Crystal & Symmetry & Case & Functional & Remark & Result \\
\hline
zincblende BAs & - & Si$_{\mathrm{As}}$–V$_{\mathrm{As}}$ pair & HSE06 & Si_As–v_As(-1) can rearrange into a lower defect & net spin magnetic moment m$_s$ at defect charge -1 1 Bohr magnetons \\
MnTaS4 & P2/m & - & r2SCAN+rVV10 & - & nearest-neighbour bond length d(Mn–S) 2.40 Å; nearest-neighbour bond length d(Ta–S) 2.41 Å \\